Simulation summary

compound; symmetry; system; method; ionization potential (IP) [eV]; lab value
Sr3Mn2O8; R-3m; (01-15) surface, ending in O over 2 O, from the bulk band edges; r2SCAN+U; 5.9; -
BaMo3O10; P21/c; (001) surface, ending in O over O and Ba, from the bulk band edges; DFT (r2SCAN); 7.0; -
(001)-oriented Sr₅Bi₂O₂ surface; P4/mmm; a half-occupied layer of Bi termination above 2 Sr, from the bulk band edges; r2SCAN+rVV10; 5.4; -
(100)-oriented Mn(PO₄)F surface; P1̄; a half-occupied layer of Mn termination above F, from the bulk band edges; hybrid DFT (HSE06); 8.9; -
(010)-oriented Ag₂FeSiS₄ surface; Pc; S termination above AgFeS, from the bulk band edges; hybrid DFT (HSE06); 6.7; -
(0001)-oriented Sc₂O₂S surface; P6₃/mmc; O termination above Sc, from the bulk band edges; hybrid DFT (HSE06); 5.9; -
(101̄1)-oriented Ba₅As₃ surface; P6₃/mcm; Ba termination above As, from the bulk band edges; r2SCAN+rVV10; 2.9; -
(1̄21)-oriented Cs(C₂HO₄)(C₂H₂O₄)·2H₂O surface; P1̄; O termination above O and H, from the bulk band edges; hybrid DFT (HSE06); 7.8; -
(001)-oriented Y₂Zr₈O₁₉ surface; P4̄m2; O termination above Y, from the bulk band edges; hybrid DFT (HSE06); 8.6; -
(101̄0)-oriented BaAlSiH surface; P3m1; Ba termination above Si, from the bulk band edges; hybrid DFT (HSE06); 2.2; -
(111̄)-oriented Cu₂Ga₂TeSe₃ surface; C2; CuGaTeSe termination above GaSe₂, from the bulk band edges; DFT (r2SCAN); 5.0; -
(021)-oriented beta-TeO₂ surface; -; O termination above Te, from the bulk band edges; hybrid DFT (HSE06); 6.3; -
(010)-oriented TeSO₅ surface; P1̄; a half-occupied layer of O termination above a half-occupied layer of O, a half-occupied layer of O and O, from the bulk band edges; hybrid DFT (HSE06); 9.3; -
(112̄0)-oriented AgMgF₃ surface; R3̄c; 2 F termination above F, from the bulk band edges; DFT (r2SCAN); 7.0; -
(001)-oriented chalcopyrite-ordered Ga₂SbAs surface; -; a half-occupied layer of Ga termination above SbAs, from the bulk band edges; hybrid DFT (HSE06); 4.7; -
(100)-oriented Mg₆TiO₈ surface; Fm3̄m; Mg₂TiO₄ termination above O, from the bulk band edges; hybrid DFT (HSE06); 6.8; -
YScTe3; P21/m; (10-2) surface, ending in Te over Te and Sc, from the bulk band edges; r2SCAN+rVV10; 5.4; -
Zn4Ta2O9; P-3c1; (0001) surface, ending in Zn over 3 O, from the bulk band edges; DFT (r2SCAN); 6.2; -
(0001)-oriented GaS surface; R3̄m; S termination above Ga, from the bulk band edges; r2SCAN+rVV10; 5.8; GaS (P63/mmc): ionisation energy = 6.5 eV
Ca2B2O5; P21/c; (001) surface, ending in O over Ca, from the bulk band edges; DFT (r2SCAN); 6.3; -
(102)-oriented LaAsTe surface; Pnma; a half-occupied layer of As termination above Te, from the bulk band edges; r2SCAN+rVV10; 4.7; -
(100)-oriented InAl₃P₄ surface; P4̄3m; a half-occupied layer of InAl termination above 2 P, from the bulk band edges; hybrid DFT (HSE06); 6.0; -
(100)-oriented YCuO₃ surface; Pnma; 2 O termination above Y, from the bulk band edges; DFT (r2SCAN); 6.1; -
Na₃Fe(CO₃)(PO₄); P2₁/m; (010) facet, a half-occupied layer of Na termination above O, from the bulk band edges; r2SCAN+U; 3.7; -